La2PtPdP2 (space group P-6m2), under biaxial strain of -2% in the (0001) plane / DFT-r2SCAN / softest optical mode frequency at q = 0 (negative if unstable) 36.34 cm^-1
MgSiO3 ilmenite, shear strain of +4.5% between the [11-20] and [0001] directions / MACE-MPA-0 (machine-learned potential) / softest optical mode frequency at q = 0 (negative if unstable) 257.4 cm^-1
Au2GaAlO4 (space group Pmma) / DFT-r2SCAN / softest optical mode frequency at q = 0 (negative if unstable) 55.52 cm^-1
TiMoS3Se (space group P3m1) / r2SCAN+D3(BJ) / softest optical mode frequency at q = 0 (negative if unstable) 29.92 cm^-1
HgNi (space group Pm-3m), (001) plane strained biaxially by -2.25%, remaining dimensions unchanged / PET-MAD-S 1.6 (machine-learned potential) / softest optical mode frequency at q = 0 (negative if unstable) 195.1 cm^-1
AlGa3Te6 (space group P1) / B3LYP / softest optical mode frequency at q = 0 (negative if unstable) 39.89 cm^-1
YScIn2N4 (space group P4mm), under biaxial strain of -1% in the (001) plane / DFT-PBEsol / softest optical mode frequency at q = 0 (negative if unstable) 102.0 cm^-1
NbW3Al4 (space group Pm), with the lattice vectors of Ti3NbAl4 / DFT-r2SCAN / softest optical mode frequency at q = 0 (negative if unstable) 37.34 cm^-1
CdMgSSe (space group Cm) / PET-OMat-S (machine-learned potential) / softest optical mode frequency at q = 0 (negative if unstable) 38.50 cm^-1
CuNiO2 (space group C2/m), under biaxial strain of -0.5% in the (001) plane / DFT-PBEsol / softest optical mode frequency at q = 0 (negative if unstable) 123.6 cm^-1
3R-WS2, shear strain of +3.6% between the [11-20] and [1-100] directions / r2SCAN+D3(BJ) / softest optical mode frequency at q = 0 (negative if unstable) 296.4 cm^-1
Sc2SnSb (space group R-3m), on the lattice of Sc2SnAs / DFT-PBEsol / softest optical mode frequency at q = 0 (negative if unstable) 120.0 cm^-1
A15 Ti3Ir, under biaxial strain of +2.4% in the (001) plane / DFT-r2SCAN / softest optical mode frequency at q = 0 (negative if unstable) 103.6 cm^-1
Mg2SiO4 (space group I-42d) / DFT-r2SCAN / softest optical mode frequency at q = 0 (negative if unstable) 92.11 cm^-1 / Tr(κL)/3 at 300 K 11.03 W/(m·K) / in-plane (⊥ c) lattice thermal conductivity at 300 K 10.75 W/(m·K) / κph ∥ c at 300 K 11.58 W/(m·K) / average lattice thermal conductivity of the isotopically pure crystal at 300 K 11.14 W/(m·K); vs experimental value: Mg2SiO4 (forsterite, Pnma): thermal conductivity = 3.3 W/(m K) (ceramic), thermal conductivity = 5.12 W/(m K) (average over directions)
SrTeF6 (space group Fm-3m) / SevenNet-0 (machine-learned potential) / softest optical mode frequency at q = 0 (negative if unstable) -97.45 cm^-1
FePt2Zn (space group P4/mmm) / PET-OMat-S (machine-learned potential) / softest optical mode frequency at q = 0 (negative if unstable) 75.35 cm^-1